compound & space group & functional & theoretical minimum vertical gap between the valence and conduction bands [eV] & theoretical energy gap including spin-orbit interaction [eV] \\
\hline
Pd3P2Se6S2 & P-3m1 & HSE06 & 2.19 & 2.04 \\